Simulation summary

Calculations on V₂PdSi₂ (P4/mbm) ((001)-plane biaxial strain: -2.25%, cell clamped out of plane) with r²SCAN yield a mean nearest-neighbor separation of 2.360 angstrom, a minimum first-shell coordination distance d_min of Pd of 2.394 angstrom and a longest Pd bond length in the first coordination shell of 2.394 angstrom.
Calculations on C₁₀H₁₀I₂N₂Pd (C2/m) with rVV10 (remark: doubtful: the cell isn't fully relaxed) yield a heat of formation of -0.15 eV/atom.
With r²SCAN, we obtain for HfZrNi₈As₄ (Cmmm) (biaxially strained by -1% in the (100) plane) a cell parameter a of 10.01 angstrom, a unit-cell parameter b of 9.834 angstrom, a c-axis lattice parameter of 3.686 angstrom, a density of 9.509 g/cc, a mean nearest-neighbor separation of 2.386 angstrom and a minimum first-shell coordination distance d_min of Ni of 2.304 angstrom.
Calculations on A15 Ti₃Ir (uniaxial [110] strain of +0.75%) with PBEsol yield a strain energy per atom of -0.542 meV atom⁻¹ and an applied uniaxial stress (σ > 0 for tension) of -0.266 GPa.
Calculations on Ta₂Se₅ (Pmmn) (biaxially strained by -1% in the (001) plane) with HSE06+D3 yield a computed band gap of 1.36 eV.
With PBEsol, we obtain for IrCoPb₂ (P4/mmm) a net spin moment of 0.40 μB/atom.
With LDA, we obtain for Al₂ZnSnN₄ (Pm) a heat of formation of -1.07 eV/atom.
With PET-OMat-S (machine-learned potential), we obtain for WV₃P₄ (Pm) (remark: without LO-TO splitting) a maximum zone-center phonon frequency (no LO-TO splitting) of 436 1/cm.